Computed values

Formula, Symmetry, Case, Method, Remark, Result
Ta2WGe6, C222, with the lattice vectors of V2WGe6, RPBE, -, DOS within ~0.2 eV of EF 0.298 states/eV per atom
Ni2InBi, Pmn21, (010) plane strained biaxially by +1.5%, PBE, -, "DOS within ~0.2 eV of EF 0.652 states/eV per atom; E_strained − E_unstrained 1.703 meV/atom; average in-plane normal stress (+ tensile, − compressive) 1.157 GPa"
NbTiSe3Te, P3m1, (0001) plane strained biaxially by +0.75%, rev-vdW-DF2, -, "DOS within ~0.2 eV of EF 0.919 states/eV per atom; E_strained − E_unstrained 1.099 meV/atom; average in-plane normal stress (+ tensile, − compressive) 1.086 GPa"
SnMoO5, Amm2, at 10 GPa, PBEsol, doubtful, DOS within ~0.2 eV of EF 0.133 states/eV per atom
NbTiCr2N2, P4mm, -, RPBE, "doubtful: the average over energy may be far from the value at the Fermi level itself, and can even change the other way", DOS within ~0.2 eV of EF 0.405 states/eV per atom
RuIrCo, Imm2, -1.6% uniaxial strain along [001], PBE, -, DOS within ~0.2 eV of EF 1.131 states/eV per atom; mean Fermi velocity ⟨vF⟩ 3.859 10⁵ m/s; spin polarization ratio near the Fermi energy -19.33 %; largest single-site spin moment (m_max) 0.923 Bohr magnetons; E_strained − E_unstrained 5.343 meV/atom; uniaxial stress (tension positive) -8.213 GPa
Ba2InVO6, P4/mmm, -, WC, -, DOS within ~0.2 eV of EF 0.112 states/eV per atom
Zr4Mo2BN, P-3m1, -, LDA, -, DOS within ~0.2 eV of EF 0.872 states/eV per atom